Computed values

* a Si dangling bond (backed by three C) near the interface of SiO2 on the polar faces of 4H-SiC, 0.8 Å into the 4H-SiC from interface 1, the Si face, (0001), of 4H-SiC against SiO2, total charge +1, reaction: Si-H + H in a bond of the channel → bare Si + H2: r²SCAN (remark: one path at one site in one model; the H2 is bound to the site; the same calculation in HSE06 missed its lab check) energy of the initial state relative to the neutral dangling bond alone, H2 in the gas and a hole at the valence edge of 4H-SiC -0.57 eV, energy of the transition state relative to the neutral dangling bond alone, H2 in the gas and a hole at the valence edge of 4H-SiC -0.06 eV, energy of the final state relative to the neutral dangling bond alone, H2 in the gas and a hole at the valence edge of 4H-SiC -0.95 eV